Computed values

Crystal & System & Method & Remark & d(O–Hf) of the new bond in the product [angstrom] & d(H–O) of the new bond in the product [angstrom] \\
\hline
pristine amorphous HfO$_2$ surface & ligand transfer O* + Hhfac → O-H* + hfac*, which hands hfac to a top Hf atom (originally bonded to 5 O), 1.19 nm² surface cell & r2SCAN+rVV10 & one patch of a glass that a learned potential made & 2.27 & 0.96 \\